When ZrPtS4 [P2/m] ((100) in-plane biaxial strain of -1%) is calculated with rev-vdW-DF2, the mean electron mass is 0.40 m_e.